Calculations on laitakarite (Bi4Se3) with HSE06 yield a computed band gap with spin-orbit coupling of 0.00 eV.
Calculations on Fe3MnTa2 (R-3m) with r2SCAN yield a shear modulus of 116 GPa, a Young's modulus of 289 GPa, a Poisson ratio of 0.25, a density of 12 g/cm³, a hydrostatic bulk modulus of 190 GPa and a universal anisotropy index of 0.09.
Calculations on MnNiSe3 (R-3) with r2SCAN yield an electrons per atom (filled shells, Ni 3d) of 8.6, a band centre from the Fermi level (filled shells, Ni 3d) of -2.54 eV, an electrons per atom (filled shells, Mn 3d) of 5.4, a band centre from the Fermi level (filled shells, Mn 3d) of -3.43 eV, an electrons per atom (filled shells, Se 4p) of 4.6 and a band centre from the Fermi level (filled shells, Se 4p) of -3.39 eV.
With r²SCAN+rVV10, we obtain for C6PF15 (R-3) a nearest neighbours (C–F) of 1.33 Å and a nearest neighbours (C–P) of 1.91 Å.
With r2SCAN, we obtain for Ga4Ti2Dy (I4/mmm) (remark: metallic, and in good metals electrons carry most of the heat) a bulk over shear modulus of 1.66, a longitudinal sound speed of 5.07 km/s, a transverse sound speed of 2.93 km/s, a mean sound speed of 3.25 km/s, a Debye temperature of 372 K and a minimum lattice thermal conductivity of 0.90 W/(m K).
Calculations on Y4ScIr5 (P4/mmm) with r2SCAN yield a colour CIELAB (L*) of 78, a colour CIELAB (a*) of 5, a colour CIELAB (b*) of 26 and a colour CIELAB (C*) of 27.
With r²SCAN+rVV10, we obtain for UScS4 (C2/m) an electron effective mass of 7.10 electron masses.
With r2SCAN, we obtain for Ga3Ni2MnTi3 (P-62m) a volume of 14 Å³ per atom.
Calculations on Na3Mg2MoO6 (C2/m) with r²SCAN+U yield an electron density of states mass of 12 m_e, an effective density of conduction states at 300 K of 1.1e+21 per cm³, a distance to the next conduction band of its spin of 0.06 eV, a hole mass of 14 m_e, a hole density of states mass of 17 m_e and an effective density of valence states at 300 K of 1.8e+21 per cm³.
With r2SCAN, we obtain for InPd6Ni (P4/mmm) a site moments (Ni) of 1.13 μB.
Calculations on SrSn (Pnma) with r2SCAN (remark: metallic, and in good metals electrons carry most of the heat) yield a bulk over shear modulus of 1.47, a longitudinal sound speed of 3.74 km/s, a transverse sound speed of 2.23 km/s, a mean sound speed of 2.47 km/s, a Debye temperature of 225 K and a minimum lattice thermal conductivity of 0.43 W/(m K).
With r2SCAN, we obtain for Ba2Hg3Sn (Cm) an interband ε2 (3 eV) of 11 and an interband ε2 (5 eV) of 4.0.